Calculated properties

Ba2LaNbO6 (C2/m) (-2.4% biaxial strain in the (010) plane) was studied in PBEsol, where its hole mass (harmonic mean over directions) equals 1.328 m_e, its energy relative to the unstrained cell equals 14.04 meV/atom and its mean in-plane stress, positive in tension equals -6.141 GPa.

hexagonal SrBPF$_{10}$ (P-62m) was studied in PBEsol, where its hole mass (harmonic mean over directions) equals 4.871 m_e.

trigonal MgZn$_{5}$O$_{6}$ (P3m1) ((10-10) plane strained biaxially by -0.8%) was studied in PBE (remark: doubtful: the differences between the cells may be largely numerical noise or rounding), where its hole mass (harmonic mean over directions) equals 0.602 m_e.

Within PBE, orthorhombic ordered Mg$_{0.75}$Zn$_{0.25}$S$_{0.75}$Se$_{0.25}$ (Pmm2) (remark: doubtful) is found to have a hole mass (harmonic mean over directions) of 0.627 m_e.

Within RPBE, trigonal BaSb$_{2}$O$_{6}$ (P-31m) (remark: doubtful) is found to have a hole mass (harmonic mean over directions) of 4.648 m_e.

monoclinic ordered Mg$_{0.5}$Hg$_{0.5}$Se (Pm) (+1% (001) biaxial strain, out-of-plane dimension fixed) was studied in LDA, where its hole mass (harmonic mean over directions) equals 0.471 m_e.

Within r2SCAN+rVV10, rhombohedral ordered In$_{0.5}$Ga$_{0.5}$S$_{0.5}$Se$_{0.5}$ (R3m) is found to have a hole mass (harmonic mean over directions) of 0.323 m_e.

GaAl2N3 (Cm) (+2.4% biaxial strain in the (001) plane) was studied in PBE, where its hole mass (harmonic mean over directions) equals 0.633 m_e, its energy relative to the unstrained cell equals 13.84 meV/atom and its mean in-plane stress, positive in tension equals 8.143 GPa.

Within revPBE, trigonal LaAlO$_{3}$ (P3m1) is found to have a hole mass (harmonic mean over directions) of 1.193 m_e.

alpha-quartz SiO2 (P3121) (-1.2% biaxial strain in the (0001) plane) was studied in r2SCAN (remark: doubtful), where its hole mass (harmonic mean over directions) equals 3.282 m_e.

Within PBEsol, InAl4N5 (R-3m) (-0.75% biaxial strain in the (0001) plane) is found to have a hole mass (harmonic mean over directions) of 0.647 m_e, an energy relative to the unstrained cell of 2.139 meV/atom and a mean in-plane stress, positive in tension of -4.831 GPa.

Within PBEsol, rhombohedral ordered MgGe$_{0.5}$Si$_{0.5}$O$_{3}$ (R3) is found to have a hole mass (harmonic mean over directions) of 2.182 m_e.